Computed values

- monoclinic Y2IrO6 (space group P21/c, #14), (0 1 0) surface plane, O termination above O and Y, from the bulk band edges: hybrid DFT (HSE06) E_vac − E_VBM 7.16 eV
- aragonite calcium carbonate, sulfur on the oxygen site (S(O)), direct coordinates 0.1 0.25 0.58, Wyckoff symbol 4c: r²SCAN with HSE06 band edges (remark: further charges may be stable) photoluminescence linewidth at 300 K for recombination of a conduction-band electron with the defect in charge state +1 0.72 eV
- trigonal ordered HgSe0.5S0.5 (space group P3m1, #156), (11-20) surface plane, Hg2SeS termination above Hg2SeS: r²SCAN+rVV10 change in distance of the outermost Hg atoms from the slab midplane on relaxation -0.19 Å, change in distance of the outermost S atoms from the slab midplane on relaxation -0.13 Å, change in distance of the outermost Se atoms from the slab midplane on relaxation 0.16 Å
- PtAlSi (space group F-43m), (100) surface, ending in Pt over AlSi: DFT (r2SCAN) E_vac − EF 4.50 eV
- monoclinic Ag4P2S7 (space group C2/c, #15), (0 0 1) surface plane, Ag termination above S: DFT (r2SCAN) change in distance of the outermost Ag atoms from the slab midplane on relaxation -1.03 Å
- Hg2BrF (space group Cm): r²SCAN+rVV10 monolayer thickness t (top to bottom atomic plane) 2.62 Å, centre-to-centre layer separation in the crystal 4.44 Å, distance of closest approach between atoms of different layers 3.08 Å
- monoclinic BaCaCuO3 (space group C2/m, #12), (0 0 1) surface plane, Ba termination above O: DFT (r2SCAN) (remark: The ionisation energy lies outside the usual range, so it may be wrong) μ_loc (topmost Cu atoms) 0.49 Bohr magnetons
- InAl3Sb4 (space group P-43m), Sn on In's site, in the growth that favours it most: r²SCAN+rVV10 with HSE06 band edges (remark: further charges may be stable) formation energy with the Fermi level at midgap 0.34 eV
- α-aluminum orthoarsenate, molybdenum on the arsenic site (Mo(As)): r²SCAN with HSE06 band edges zero-phonon line (ZPL) for hole capture at q = 0 4.33 eV, reorganisation energy λ for hole capture by a centre of charge 0 1.38 eV, mean phonon energy of the q → q + 1 hole-capture transition with q = 0 89 meV, lower bound on the Huang–Rhys factor S for hole capture in charge state 0 15.5, classical hole capture barrier from the configuration coordinate diagram (initial charge 0) 1.57 eV, emission peak energy for radiative hole capture in charge state 0 2.95 eV
- Sr2Ga2S5 (space group Pbca), (001) surface, ending in Sr over S: DFT (r2SCAN) change in distance of the outermost Sr atoms from the slab midplane on relaxation -0.40 Å
- orthorhombic LiVO2(TeO3) (space group P212121, #19), tellurium antisite on the lithium site (Te(Li)), growth conditions most conducive to defect formation: r²SCAN with HSE06 band edges energy of formation for net charge +5 with the electron chemical potential at the VBM -7.79 eV, energy of formation for net charge +4 with the electron chemical potential at the VBM -6.27 eV, energy of formation for net charge +3 with the electron chemical potential at the VBM -5.65 eV, energy of formation for net charge +2 with the electron chemical potential at the VBM -3.50 eV, energy of formation for net charge 0 with the electron chemical potential at the VBM 1.99 eV, energy of formation for net charge -1 with the electron chemical potential at the VBM 6.00 eV
- strontium hexaaluminate (SrAl12O19), (10-13) surface plane, Al (out of 3 Al) termination above half a plane of O and Al3O4, from the bulk band edges: hybrid DFT (HSE06) conduction band minimum below the vacuum level 0.69 eV
- trigonal ZrSeS (space group P3m1, #156): hybrid DFT (HSE06) computed monolayer band gap 1.47 eV
- Y2Si9B36C (space group Cm), (20-1) surface, ending in half a plane of Y over Si, from the bulk band edges: DFT (r2SCAN) conduction band minimum below the vacuum level 3.43 eV
- orthorhombic Sr2ZnP2 (space group Ibam, #72), native strontium interstitial (Sr(i)): r²SCAN+rVV10 with HSE06 band edges (remark: further charges may be stable) transition level ε(+2/+1) measured from the VBM 1.29 eV, transition level ε(+2/+1) measured down from the CBM 0.11 eV, transition level ε(+1/0) measured from the VBM 1.37 eV, transition level ε(+1/0) measured down from the CBM 0.03 eV
- rhombohedral Ca8AsP3I4 (space group R-3m, #166), lanthanum on the calcium site (La(Ca)), direct coordinates 0 0 0.27, Wyckoff symbol 6c: r²SCAN+rVV10 with HSE06 band edges (remark: further charges may be stable) number of unpaired electrons (q = +1) 0.00, number of unpaired electrons (q = 0) 1